Q: What does transition-state theory on rev-vdW-DF2//r²SCAN+rVV10 give for the reaction O-WCl4* + AlEt3 → O-WEtCl3* + AlEt2Cl (ligand swap with a co-reactant; following O-H* + WCl5 → O-WCl4* + HCl; the grafted W is bonded to one O and one OH of the surface) on OH-terminated α-cristobalite SiO2(101), 4.9 single SiOH/nm² (1.63 nm² simulation cell) (remark: not checked against measurements; a lower path may exist; the products lie above the transition state)?
A: The log10 of the rate constant in s⁻¹ from the adsorbed state at 100 °C is 10.0, the log10 of the rate constant in s⁻¹ from the adsorbed state at 200 °C is 10.4, the log10 of the rate constant in s⁻¹ from the adsorbed state at 300 °C is 10.7 and the log10 of the rate constant in s⁻¹ from the adsorbed state at 400 °C is 10.9.